Calculated properties

monoclinic InPb₃Bi (P2₁/m, no. 11) by r2SCAN+rVV10 => E_surf for the lowest-energy termination of the most easily formed face 0.44 J m-2, work function of the most stable termination of the lowest-energy surface 3.99 eV
rhombohedral Mo₃Te₄ (R3̄, no. 148) by PBEsol => E_surf for the lowest-energy termination of the most easily formed face 0.34 J m-2, work function of the most stable termination of the lowest-energy surface 4.86 eV
orthorhombic Sc₃As₂S (Immm, no. 71) by r2SCAN => E_surf for the lowest-energy termination of the most easily formed face 0.69 J m-2, work function of the most stable termination of the lowest-energy surface 3.44 eV
GeSb4Te4 (P-3m1) by r2SCAN+rVV10 => E_surf for the lowest-energy termination of the most easily formed face 0.18 J m-2, work function of the most stable termination of the lowest-energy surface 4.22 eV
SrGaSn (P63/mmc) by r2SCAN+rVV10 => E_surf for the lowest-energy termination of the most easily formed face 0.88 J m-2
MgTi4Co5 (P4/mmm) by r2SCAN+rVV10 => E_surf for the lowest-energy termination of the most easily formed face 0.80 J m-2, work function of the most stable termination of the lowest-energy surface 3.57 eV
orthorhombic Mn₂B₃ (Cmcm, no. 63) by r2SCAN => E_surf for the lowest-energy termination of the most easily formed face 1.93 J m-2, work function of the most stable termination of the lowest-energy surface 4.78 eV
Nb6AuIn (Pm-3) by r2SCAN => E_surf for the lowest-energy termination of the most easily formed face 1.33 J m-2, work function of the most stable termination of the lowest-energy surface 4.42 eV
orthorhombic Ca₄InN (Cmcm, no. 63) by r2SCAN+rVV10 => E_surf for the lowest-energy termination of the most easily formed face 0.53 J m-2, work function of the most stable termination of the lowest-energy surface 2.75 eV
Pa3Al (I4/mmm) by r2SCAN => E_surf for the lowest-energy termination of the most easily formed face 1.52 J m-2, work function of the most stable termination of the lowest-energy surface 3.57 eV
hexagonal Hf₉Mo₄B (P6₃/mmc, no. 194) by r2SCAN => E_surf for the lowest-energy termination of the most easily formed face 1.95 J m-2
hexagonal Y₂In (P6₃/mmc, no. 194) by r2SCAN => E_surf for the lowest-energy termination of the most easily formed face 0.94 J m-2, work function of the most stable termination of the lowest-energy surface 3.39 eV
orthorhombic YAgCd₂ (Cmcm, no. 63) by r2SCAN+rVV10 => E_surf for the lowest-energy termination of the most easily formed face 1.03 J m-2
Ni5SbTe2 (I4/mmm) by PBEsol => E_surf for the lowest-energy termination of the most easily formed face 0.14 J m-2, work function of the most stable termination of the lowest-energy surface 4.20 eV
tetragonal HfCu₂Al₅ (I4/mmm, no. 139) by r2SCAN => E_surf for the lowest-energy termination of the most easily formed face 1.13 J m-2, work function of the most stable termination of the lowest-energy surface 4.40 eV
orthorhombic SrRhSb (Pnma, no. 62) by r2SCAN => E_surf for the lowest-energy termination of the most easily formed face 0.50 J m-2, work function of the most stable termination of the lowest-energy surface 2.30 eV
orthorhombic Sc₄CP₂ (Pbam, no. 55) by r2SCAN => E_surf for the lowest-energy termination of the most easily formed face 1.08 J m-2, work function of the most stable termination of the lowest-energy surface 3.42 eV
orthorhombic HfTaC (Pnma, no. 62) by r2SCAN => E_surf for the lowest-energy termination of the most easily formed face 2.55 J m-2
cubic FeCo₇ (Fm3̄m, no. 225) by r2SCAN+rVV10 => E_surf for the lowest-energy termination of the most easily formed face 2.72 J m-2, work function of the most stable termination of the lowest-energy surface 5.16 eV
UPt (Cmcm) by r2SCAN => E_surf for the lowest-energy termination of the most easily formed face 1.10 J m-2, work function of the most stable termination of the lowest-energy surface 3.62 eV
cubic Zr₃TiO (Pm3̄m, no. 221) by r2SCAN => E_surf for the lowest-energy termination of the most easily formed face 1.37 J m-2, work function of the most stable termination of the lowest-energy surface 2.83 eV
Nb₂AlC MAX phase by r2SCAN => E_surf for the lowest-energy termination of the most easily formed face 2.16 J m-2, work function of the most stable termination of the lowest-energy surface 4.06 eV
D022 TaAl3 (I4/mmm) by r2SCAN => E_surf for the lowest-energy termination of the most easily formed face 1.72 J m-2, work function of the most stable termination of the lowest-energy surface 4.26 eV
hexagonal Nb₃AsTe₃ (P6₃/m, no. 176) by r2SCAN+rVV10 => E_surf for the lowest-energy termination of the most easily formed face 0.53 J m-2, work function of the most stable termination of the lowest-energy surface 5.07 eV